First-principles data

With PBE0@PBE, we obtain for HInO2(100) (Pmn21) (6.5 Å film) an electron affinity (EA) of 4.07 eV.